First-principles data

SCAN run on La3Se2S (space group P-3m1) finished: density of states within about 0.4 eV of the Fermi level = 0.575 states/eV per atom
r2SCAN+rVV10+SOC run on tetragonal Co2WSi2 (space group I4/mmm, No. 139), Nb_W center, 1 in every 5 substituted (remark: doubtful: it includes the strain energy of another functional's geometry) finished: substitution energy = -2.32 eV
optB88-vdW run on hexagonal Pd6Ge2Sb(10-10) surface (space group P-62m, No. 189), film thickness 12.3 Å (remark: doubtful: it includes the strain energy of another functional's geometry) finished: surface energy = 1.42 J/m2
HSE06+D3(BJ) run on triclinic Sn3S3Se2Te (space group P1, No. 1), Bi_Te center, 1 in every 4 substituted finished: calculated widest gap near the Fermi level = 0.460 eV, calculated gap between filled and empty levels = 0.000 eV
HSE06 run on CaBiS2Br (space group C2/m), O substituting for S (4-fold site), 1 in 12 finished: calculated widest gap near the Fermi level = 2.653 eV, calculated gap between filled and empty levels = 2.653 eV
EAM (force field) run on hexagonal Zr2Co3Al(10-10) surface (space group P63/mmc, No. 194), film thickness 4.4 Å finished: surface energy = 2.23 J/m2
HSE06 run on Nb3Te4 (space group P63/m), Pb substituting for Nb, 1 in 12 finished: density of states within about 0.4 eV of the Fermi level = 0.278 states/eV per atom
HSE06 run on rhombohedral PtAg(10-11) surface (space group R-3m, No. 166), film thickness 7.2 Å (remark: doubtful: it includes the strain energy of another functional's geometry) finished: surface energy = 1.33 J/m2
N12 run on orthorhombic Ag3Au5Ga6 (space group Amm2, No. 38) (remark: doubtful: it includes the strain energy of another functional's geometry) finished: energy of mixing from Ag4Ga3 and Au4Ga3 in the I4mm structure = -16.05 meV/atom
LDA run on monoclinic V3S4 (space group C2/m, No. 12) (remark: doubtful: it includes the strain energy of another functional's geometry) finished: formation energy = -1.17 eV/atom
r²SCAN run on cubic Zr7Te (space group Fm-3m, No. 225), P_Te center, 1 in every 4 substituted finished: density of states within about 0.4 eV of the Fermi level = 1.120 states/eV per atom
v2-sregTM run on monoclinic Pt7Ag5(001) surface (space group C2/m, No. 12), film thickness 13.7 Å finished: density of states within about 0.2 eV of the Fermi level = 0.616 states/eV per atom